DFT results

molecule of N2 occupying an interstice in an amorphous oxide of Ga and Zn in the atomic ratio 1:1, void-adjacent site average / HISS (remark: a learned potential made the glass; not checked against measurements; a lower hop is often missed; one hop doesn't show how mobile it is) / smallest site-to-site hopping barrier of N2 (one hop, charge 0): 1.63 eV